LiCaGe2 (Pnma) by ab initio molecular dynamics (r²SCAN, at a learned potential's melting point) (remark: with its light atoms made heavier) → liquid-phase diffusion constant ⟨D⟩ averaged over all atoms at the computed melting point, from DFT-MD 1.4 10⁻⁵ cm²/s
rock-salt ZrN (Fm-3m), temperature: melting, phases: both by ab initio molecular dynamics (r²SCAN, at a learned potential's melting point) (remark: with its light atoms made heavier) → liquid-phase diffusion constant ⟨D⟩ averaged over all atoms at the computed melting point, from DFT-MD 8.8 10⁻⁵ cm²/s
NdPtAl3 (I4mm) by ab initio molecular dynamics (r²SCAN+rVV10, at a learned potential's melting point) (remark: with its light atoms made heavier) → liquid-phase diffusion constant ⟨D⟩ averaged over all atoms at the computed melting point, from DFT-MD 1.6 10⁻⁵ cm²/s
Li3TbAs2 (P-3m1) by ab initio molecular dynamics (r²SCAN, at a learned potential's melting point) (remark: with its light atoms made heavier) → liquid-phase diffusion constant ⟨D⟩ averaged over all atoms at the computed melting point, from DFT-MD 5.9 10⁻⁵ cm²/s